DFT results

hybrid DFT (HSE06) gives O-site B (B$_{O}$) in cubic Y$_2$O$_3$ [Ia-3] (remark: a further charge may be stable) a most positive thermodynamically stable charge state of 5 e.
hybrid DFT (HSE06) gives defect complex of an oxygen vacancy and an added nitrogen atom near the a-HfO$_2$/a-In$_3$GaZn$_2$O$_8$ heterointerface (distance from interface 1 into the amorphous In$_3$GaZn$_2$O$_8$: 2.9 Å) (remark: one site in one model; its depth differs with its charge) an integrated spin density in charge state +4 of 1 Bohr magnetons, a nearest-neighbor distance of the N atom, to O, charge state +4 of 1.32 Å, a q$_{IAO}$(N), charge state +4 of 0.11 e and a Hirshfeld spin moment of the N atom carrying the most spin, charge state +4 of 0.60 Bohr magnetons.
transition-state theory with Eckart tunneling on r2SCAN-D4//ωB97X-D3(BJ) gives the gas-phase reaction MoOF4 + SiH(OSiH3)3 → MoO(Si(OSiH3)3)F3 + HF (second reactant: a molecular model of a hydride; surface modeled: silica) (remark: not checked against measurements; another of the model's groups binds in the highest saddle, which may lie too low) a log10 of the high-pressure-limit rate constant (cm³ molecule⁻¹ s⁻¹) at 100 °C of -36.6, a log10 of the high-pressure-limit rate constant (cm³ molecule⁻¹ s⁻¹) at 200 °C of -32.1, a log10 of the high-pressure-limit rate constant (cm³ molecule⁻¹ s⁻¹) at 300 °C of -29.1 and a log10 of the high-pressure-limit rate constant (cm³ molecule⁻¹ s⁻¹) at 400 °C of -27.0.
rev-vdW-DF2//r2SCAN+rVV10 gives the reaction ZrCl4 → ZrCl3* + Cl* on bare W(110) (1.13 nm² cell) (remark: not checked against measurements) an adsorbed-product state energy with respect to the isolated reactants of -2.99 eV.